Computed values

HCl on α-cristobalite SiO2(101) with 4.9 NH2/nm² (molecular adsorption, coverage 0.61 nm⁻²) was studied in r2SCAN+rVV10 (remark: the surface is metastable, as it has a lower form; at best metastable, as a reacted form is lower in r2SCAN+rVV10), where its shortest H···O hydrogen-bond distance (adsorbate Cl-H donor) equals 1.85 Å and its largest change in Cl–H bond distance upon adsorption equals 0.030 Å.
H2S adsorbate on non-crystalline Al2O3 with an areal density of 7.2 OH groups per nm² (molecular adsorption, coverage 0.90 nm⁻²) was studied in r2SCAN+rVV10 (remark: one small patch, and a learned potential made the glass; the surface is metastable, as it has a lower form), where its shortest H···O hydrogen-bond distance (adsorbate S-H donor) equals 1.97 Å and its largest change in S–H bond distance upon adsorption equals 0.022 Å.
Si(nPr)Cl3 adsorbed on TiN(111), with a full layer of O in the places of the next N, and H on one O in three (coverage 1.08 per nm², intact) was studied in r2SCAN+rVV10 (remark: an idealized termination), where its shortest O-H···Cl hydrogen bond length, from surface H to acceptor Cl equals 2.42 Å.
Within r2SCAN+rVV10, Hf(NEt2)4 adsorbed on Si(100)-(2×1), with one OH and one H on each dimer, and every OH on the same side of the row (molecular adsorption, coverage 0.42 nm⁻²) (remark: at best metastable, as a reacted form is lower in r2SCAN+rVV10) is found to have a shortest O-H···N hydrogen bond length, from surface H to acceptor N of 1.65 Å, a largest change in Hf–N bond distance upon adsorption of 0.058 Å, a largest adsorption-induced change in C-C bond length of -0.015 Å and a largest change in C–N bond distance upon adsorption of 0.015 Å.
iPrOH adsorbed on amorphous Si3N4 with 4.3 NH2 and 4.3 NH per nm² (coverage 0.86 per nm², intact) was studied in r2SCAN+rVV10 (remark: one small patch, and a learned potential made the glass; the surface is metastable, as it has a lower form), where its shortest H···N hydrogen-bond distance (adsorbate O-H donor) equals 1.92 Å and its largest change in O–H bond distance upon adsorption equals 0.026 Å.